First-principles data

| compound | system | method | remark | free-surface segregation energy from a substitutional site in bulk TiSi2 (negative if bound) (solute on the TiSi2 fracture surface) [eV] |
|---|---|---|---|---|
| substitutional Ni on a Ti site at the C54 TiSi2(001)/Si-terminated 3C-SiC(111) coincidence interface | 1 solute per 0.59 nm², 3:7 surface-cell coincidence, twist 10.7°, SiC strain 1.6% and 1%, axes set so that a < b < c | r2SCAN meta-GGA | not checked against measurements; an idealized interface, with no sites tried inside the SiC | -2.16 |